| Compound | Space group | Case | Functional | Remark | Result |
|---|---|---|---|---|---|
| Al (aluminum) | Fm$\bar{3}$m, No. 225 | random distribution of As on the Al sublattice, defect-to-lattice-site ratio 12.0:100 | PBEsol | - | g(E$_{F}$), electronic density of states per atom at the Fermi level 0.41 states/(eV atom) |
| Al$_{3}$Hf | I4/mmm, No. 139 | freestanding NW (wire axis ∥ [100], D = 1.05 nm), D022, Al$_{15}$Hf$_{5}$ per repeat unit, i.e. 20 atoms | PBEsol on rescaled r2SCAN geometries | partly reconstructed from the ideal cut | g(E$_{F}$), electronic density of states per atom at the Fermi level 0.613 states/(eV atom) |
| Ta (tantalum) | Im$\bar{3}$m, No. 229 | random distribution of Mg on the Ta sublattice, defect-to-lattice-site ratio 3.0:100 | LDA on PBEsol geometries | - | g(E$_{F}$), electronic density of states per atom at the Fermi level 1.2 states/(eV atom) |
| WC | P-6m2 | free-standing 3.06 nm thick (11-20) film, 21 atomic layers | RPBE on rescaled r2SCAN geometries | functionals differ widely on its moments | g(E$_{F}$), electronic density of states per atom at the Fermi level 0.215 states/(eV atom) |
| FeSi$_{2}$ (iron disilicide) | P4/mmm, No. 123 | atomic site-swapping disorder, long-range order parameter S = 0.74 (S = 1 fully ordered, S = 0 fully random), ferromagnetic starting moments | PBEsol | not fully relaxed | g(E$_{F}$), electronic density of states per atom at the Fermi level 0.43 states/(eV atom); per-atom energy increase over the pristine crystal 0.202 eV/atom |
| CuAl$_{2}$ (copper dialuminide) | I4/mcm, No. 140 | random distribution of Ni on the Cu sublattice, c = 24.8/100 per lattice site, or 74% relative to Cu sites only | r2SCAN on PBEsol geometries | - | g(E$_{F}$), electronic density of states per atom at the Fermi level 0.37 states/(eV atom) |
| ZrSi$_{2}$ (zirconium disilicide) | Cmcm, No. 63 | freestanding 0.55-nm-thick (001)-oriented thin film, 3-atomic-layer-thick film | PBEsol + non-self-consistent spin-orbit coupling on rescaled r2SCAN geometries | - | g(E$_{F}$), electronic density of states per atom at the Fermi level 0.491 states/(eV atom) |
| Au | Fm-3m | free-standing 0.71 nm thick (111) film, 3 atomic layers, with 6.8 Cl atoms/nm² adsorbed in an ordered layer on the top face | r2SCAN | - | density of states at the Fermi energy per conductor atom 0.418 states/(eV atom) |
| NbSi$_{2}$ (niobium disilicide) | P6$_{2}$22, No. 180 | freestanding NW (wire axis ∥ [2$\bar{1}$$\bar{1}$0], D = 1.18 nm), modeled as a periodic Nb$_{12}$Si$_{24}$ cell of 36 atoms | PBEsol on rescaled r2SCAN geometries | partly reconstructed from the ideal cut; functionals differ widely on its moments; its moments gain little, and may vanish with more k-points | g(E$_{F}$), electronic density of states per atom at the Fermi level 0.404 states/(eV atom) |
| Pt$_{2}$Al$_{3}$ | P$\bar{3}$m1, No. 164 | freestanding NW (wire axis ∥ [0001], D = 0.62 nm), modeled as a periodic Al$_{6}$Pt$_{4}$ cell of 10 atoms | PBEsol on rescaled r2SCAN geometries | - | broadened density of states at the Fermi level (E$_{F}$ in the band gap) 0.0383 states/(eV atom) |
| amorphous Ru65Nb35 | - | melt-quenched | r2SCAN on PBEsol geometries | a learned potential made the glass | electronic DOS N(ε$_{F}$) per atom 0.85 states/(eV atom) |
| Ir (iridium) | Fm$\bar{3}$m, No. 225 | random distribution of V on the Ir sublattice, defect-to-lattice-site ratio 12.0:100 | LDA on PBEsol geometries | - | g(E$_{F}$), electronic density of states per atom at the Fermi level 0.85 states/(eV atom) |
| Rh (rhodium metal) | Fm$\bar{3}$m, No. 225 | random distribution of Nb on the Rh sublattice, defect-to-lattice-site ratio 2.9:100 | LDA on PBEsol geometries | - | g(E$_{F}$), electronic density of states per atom at the Fermi level 1.2 states/(eV atom) |
| Os (osmium) | P6$_{3}$/mmc, No. 194 | freestanding 1.08-nm-thick (0001)-oriented thin film, thickness: 5 atomic layers, adsorbate: N (ordered, top side only), coverage: 7.7 atoms/nm² | r2SCAN | - | density of states at the Fermi energy per conductor atom 0.774 states/(eV atom) |
| NiAl | Pm-3m | randomly placed Ti atoms on Al sites, 2.8 per 100 lattice sites, or 6% of the Al sites | LDA on PBEsol geometries | - | g(E$_{F}$), electronic density of states per atom at the Fermi level 0.40 states/(eV atom) |
| Mo (molybdenum) | Im$\bar{3}$m, No. 229 | random distribution of W on the Mo sublattice, defect-to-lattice-site ratio 12.0:100 | LDA on PBEsol geometries | - | g(E$_{F}$), electronic density of states per atom at the Fermi level 0.55 states/(eV atom) |